Simulation summary

MoAl5 [R-3c], lithium replacing molybdenum (Li_Mo), 1/8 substitution; DFT (r2SCAN); near-Fermi-level density of states (DOS, window half-width ≈ 0.4 eV) 0.278 states/eV per atom
Sc2MnFeCGe2 [Cm]; PET-OMat-S (machine-learned potential); E_f -0.56 eV/atom
BaSr3Au2O [Immm]; DFT (r2SCAN) (remark: doubtful: the cell and its end members may not have kept one structure); E_mix (ref. Ba4Au2O and Sr4Au2O, both I4/mmm) 40.95 meV atom⁻¹
V4Mo4Cr [I4/mmm]; DFT (PBEsol) (remark: without LO-TO splitting); highest optical phonon frequency at Γ 321 1/cm